DFT results

pristine monoclinic HfO<sub>2</sub>(001), Si atom (in C3H9Si; bonded to 3 C, and to O of the surface) of reacted SiMe3(NHSiMe3) (split into C3H10NSi (on Hf) and C3H9Si (on O)), coverage 0.95 per nm²
functional: r2SCAN ΔSCF on r2SCAN+rVV10 geometries
remark: not checked against measurements; the surface is metastable, as it has a lower form; other products may be lower
Si 2p3/2 core-electron binding-energy shift relative to Si with N and 3 C neighbours in gas-phase SiMe3(NHSiMe3): 0.51 eV
initial-state part of the Si 2p3/2 shift (relative to Si bonded to N and 3 C in gaseous SiMe3(NHSiMe3)): 1.48 eV
final-state (screening) part of the Si 2p3/2 shift (relative to Si bonded to N and 3 C in gaseous SiMe3(NHSiMe3)): -0.97 eV

clean (2 × 1) Si(001) surface, band of the wag of GeH2 bonded to two Ge (one mode per cell) at the reacting site after the step Ge2H6(g) → Ge2H5* + H* (at the two atoms of one dimer (bare Ge and bare Ge)), 2.4 nm² cell
functional: rev-vdW-DF2
remark: the product may have lower forms
vibrational frequency in the harmonic approximation: 546 cm⁻¹

Rh(CH<sub>2</sub>CHCH<sub>2</sub>)(CO)<sub>2</sub>* → Rh(CH<sub>2</sub>CHCH<sub>2</sub>)(CO)* + CO* on Al/Rh-terminated RhAl(110) with 15.8 Rh/nm² preadsorbed, 1.01 nm² cell
functional: rev-vdW-DF2
remark: this method missed its lab check on clean surfaces' barriers
saddle-point energy with respect to the gaseous reactant: -3.58 eV
ΔE<sub>a</sub>,app (covered − clean), with gas-phase reference states: -0.91 eV

SiO<sub>2</sub>(101) surface (α-cristobalite) bearing 4.9 OH/nm² as single silanols, reaction Hf-O-H* + ZrCl4 → Hf-O-ZrCl3* + HCl (next cycle's ligand exchange; following O-H* + HfCl4 → O-HfCl3* + HCl and then O-HfCl3* + H2O → O-HfCl2(OH)* + HCl and then O-HfCl2(OH)* + H2O → O-HfCl(OH)2* + HCl and then O-HfCl(OH)2* + H2O → O-Hf(OH)3* + HCl; the grafted Hf is bonded to one O and one OH of the surface), 1.63 nm² cell
functional: HSE06-D3(BJ)//r2SCAN+rVV10
remark: r2SCAN+rVV10 missed its lab check on barriers; a lower path may exist
forward reaction barrier from the adsorbed state: 1.17 eV
overall energy barrier including desorption (largest rise from any state to a later one): 1.37 eV